Compound, Symmetry, System, experiment, Method, Remark, Result
fluorite-type NiSi₂, -, "Mn-for-Si substitution, 1-in-16 replacement", -, DFT-LDA, -, density of states within about 0.4 eV of the Fermi energy 0.290 states/eV per atom; DOS spin polarization near E_F -1.36 %; total magnetic moment per cell 4.063 μB; maximum site-projected spin moment 3.600 μB
CI₁₂Zr₆, #148, "neutral I-site vacancy (2-fold site), 38-atom cell, chemical potentials of the pure elements", -, r2SCAN meta-GGA, -, E_form 2.99 eV
Sr-Ir-Zn compound Sr₂IrZn, #160, "neutral Ir-site vacancy, 28-atom cell, chemical potentials of the pure elements", -, MACE-MPA-0 (machine-learned potential), -, E_form 0.71 eV
Fe-Rh-Zn compound Fe₄Rh₅Zn, #123, "(1 1 0)-oriented surface, 6.3 Å slab", -, DFT (PBEsol), -, density of states within about 0.2 eV of the Fermi energy 0.885 states/eV per atom; DOS spin polarization near E_F -24.63 %; maximum site-projected spin moment 3.236 μB
wurtzite BN, -, "Cl-for-N substitution, with 4.17% chlorine", "undoped BN (hexagonal, P63/mmc): band gap 6.4 eV (approximate)", HSE06 hybrid DFT, doubtful: the cell's symmetry or starting geometry may have kept it from a lower structure, calculated maximum gap around the Fermi energy 4.632 eV; calculated E_gap (HOMO-LUMO) 0.028 eV; total magnetic moment per cell 2 μB; maximum site-projected spin moment 0.203 μB
AlGe₂Ni₂Si, #1, -, -, SevenNet-l3i5 (machine-learned potential), -, "isotropic shear modulus μ (Hill approximation) 38.37 GPa; Hill Young's modulus E_H 104.9 GPa; highest Γ-point phonon frequency of the simulation cell 329.1 cm^-1; energy of mixing ΔE_mix (reference states: Ni₂AlGe₃ and Ni₂AlSi₃, both in space group C2221) 8.875 meV/atom; isotropic Poisson ratio (VRH) 0.367; v_L (polycrystal) 5.451 km/s"
actinium vanadium aluminum oxide Ac₂VAlO₆, #225, -, -, r²SCAN+rVV10, -, maximum site-projected spin moment 1.619 μB
M'-type O₄TaY, -, "As-for-Ta substitution, 1-in-4 replacement", -, DFT (PBEsol), -, cell parameter a 5.025 Å; cell length b 5.379 Å; lattice constant c 5.296 Å; mean dopant-site bond length (CN = 6) 2.017 Å; volume change per atom -1.581 %